Calculated properties

## reaction NiCl2(g) + H2(g) → Ni(s) + 2 HCl(g)
CCSD(T) with measured sublimation enthalpies results
change in enthalpy on reaction, ΔH, at 298 K: -1.35 eV

## wurtzite InN (space group P63mc), Cl on N's site
HSE06 results
minimum Cl–In interatomic distance in charge state +2: 2.57 Å
off-center displacement of Cl (charge state +2): 0.07 Å

## amorphous GaZnO_x (Ga/Zn = 1/5), Zn atom (bonded to 4 O at 1.89 to 2.20 Å), defect-free, quenched sample 2
LAK on r2SCAN geometries results
remark: such values missed their lab check; a learned potential made the glass
⁶⁷Zn C_Q: 21.3 MHz

## the aqueous half-reaction [CrO2(OH)2] + 2 H2O + 3 H⁺ + 3 e⁻ ⇌ [Cr(OH)3(H2O)3]
PBE0-D3(BJ)/SMD//B3LYP-D4 with no outer waters results
remark: the same calculation in ωB97M-V/SMD missed its lab check; the method's mean absolute error on like measurements is 0.38 V
E⁰ vs. standard hydrogen electrode: 1.15 V